Computed values

crystal & symmetry & system & functional & result & expt. \\
\hline
Co$_{2}$MnMo & Cmcm & - & DFT (r2SCAN) & density 8.76 g cm⁻³; energy relative to competing phases 74 meV/atom; atomization energy per atom 4.62 eV atom⁻¹; density of states at the Fermi level 0.41 per eV per atom & - \\
β-mercury(II) chromate & - & - & DFT (r2SCAN) & density 5.84 g cm⁻³; energy relative to competing phases -19 meV/atom; atomization energy per atom 3.85 eV atom⁻¹ & HgCrO4 (monoclinic): density = 6.06 g/cm³ (298 K) \\
SnSF$_{2}$ & I$\bar{4}$ & - & r2SCAN+rVV10 & density 4.42 g cm⁻³; energy relative to competing phases 116 meV/atom; atomization energy per atom 3.86 eV atom⁻¹ & - \\
CaPbC$_{2}$O$_{6}$ & P$\bar{1}$ & - & DFT (r2SCAN) & density 4.60 g cm⁻³; atomization energy per atom 5.67 eV atom⁻¹ & - \\
HfTe$_{4}$ & Ibam & - & rev-vdW-DF2 & density 6.91 g cm⁻³; energy relative to competing phases 98 meV/atom; density of states at the Fermi level 0.12 per eV per atom & - \\
PbMgCd$_{4}$O$_{8}$H$_{6}$F$_{4}$ & Pm & - & r2SCAN+rVV10 & density 5.77 g cm⁻³; energy relative to competing phases 13 meV/atom; atomization energy per atom 3.78 eV atom⁻¹ & - \\
Ga$_{5}$C$_{4}$ & P2$_{1}$/c & - & DFT (r2SCAN) & density 4.67 g cm⁻³; energy relative to competing phases 50 meV/atom; atomization energy per atom 4.91 eV atom⁻¹; density of states at the Fermi level 0.21 per eV per atom & - \\
MoZn$_{2}$O$_{5}$ & Pnma & - & DFT (r2SCAN) & density 4.72 g cm⁻³; energy relative to competing phases 37 meV/atom; atomization energy per atom 4.71 eV atom⁻¹ & - \\
TaTi$_{2}$S$_{5}$ & P$\bar{3}$m1 & - & r2SCAN+rVV10 & density 5.01 g cm⁻³; energy relative to competing phases 7 meV/atom; atomization energy per atom 5.70 eV atom⁻¹; density of states at the Fermi level 0.35 per eV per atom & - \\
Zn2Sb2S5 & P2 & - & r2SCAN+rVV10 & density 3.96 g cm⁻³; energy relative to competing phases 73 meV/atom; atomization energy per atom 3.24 eV atom⁻¹ & - \\
Ge$_{2}$WO$_{5}$ & P$\bar{1}$ & - & DFT (r2SCAN) & density 7.22 g cm⁻³; energy relative to competing phases 80 meV/atom; atomization energy per atom 5.51 eV atom⁻¹ & - \\
Sn$_{4}$AlRu$_{3}$ & P$\bar{4}$n2 & non-spin-polarized & r2SCAN+rVV10 & density 9.34 g cm⁻³; atomization energy per atom 4.93 eV atom⁻¹; density of states at the Fermi level 0.602 per eV per atom & - \\
SnBaCs$_{2}$Te$_{4}$ & I$\bar{4}$2m & - & r2SCAN+rVV10 & density 5.04 g cm⁻³; energy relative to competing phases 29 meV/atom; atomization energy per atom 3.32 eV atom⁻¹ & - \\
CuNdO$_{3}$ & R$\bar{3}$c & - & hybrid DFT (HSE06) & density 7.63 g cm⁻³; energy relative to competing phases 86 meV/atom & - \\
Zn$_{4}$Ge$_{5}$As$_{6}$Te & F$\bar{4}$3m & - & DFT (r2SCAN) & density 5.35 g cm⁻³; atomization energy per atom 3.00 eV atom⁻¹; density of states at the Fermi level 0.013 per eV per atom & - \\
Ti$_{3}$ScSb$_{4}$ & P$\bar{3}$m1 & - & r2SCAN+rVV10 & density 6.20 g cm⁻³; energy relative to competing phases 2 meV/atom; atomization energy per atom 4.48 eV atom⁻¹; density of states at the Fermi level 0.61 per eV per atom & - \\
NbRuBa$_{2}$O$_{6}$ & Pm$\bar{3}$m & - & DFT (r2SCAN) & density 7.01 g cm⁻³; energy relative to competing phases 27 meV/atom; atomization energy per atom 6.06 eV atom⁻¹; density of states at the Fermi level 0.15 per eV per atom & - \\
Zn$_{5}$Au$_{3}$La & P4/mmm & - & DFT (r2SCAN) & density 10.72 g cm⁻³; energy relative to competing phases 40 meV/atom; atomization energy per atom 2.82 eV atom⁻¹; density of states at the Fermi level 0.33 per eV per atom & - \\
ZnFeVO4 & Imma & - & r2SCAN+U & density 5.25 g cm⁻³; energy relative to competing phases -4 meV/atom & - \\
Y$_{2}$Ca$_{2}$O$_{5}$ & Cmcm & - & DFT (r2SCAN) & density 4.41 g cm⁻³; energy relative to competing phases 57 meV/atom; atomization energy per atom 6.48 eV atom⁻¹ & - \\
CrGa$_{2}$Te$_{4}$ & P$\bar{3}$m1 & - & r2SCAN+rVV10 & density 5.65 g cm⁻³; atomization energy per atom 3.21 eV atom⁻¹; density of states at the Fermi level 0.35 per eV per atom & - \\
SnP$_{2}$S$_{7}$ & C2/c & - & r2SCAN+rVV10 & density 2.77 g cm⁻³; energy relative to competing phases 19 meV/atom; atomization energy per atom 3.53 eV atom⁻¹ & - \\
Al2GeSiTe6 & R3 & - & r2SCAN+rVV10 & density 5.23 g cm⁻³; energy relative to competing phases -3 meV/atom; atomization energy per atom 3.45 eV atom⁻¹ & - \\
NbNiF$_{8}$ & C2/m & - & r2SCAN+U+rVV10 & density 4.12 g cm⁻³; energy relative to competing phases 96 meV/atom & - \\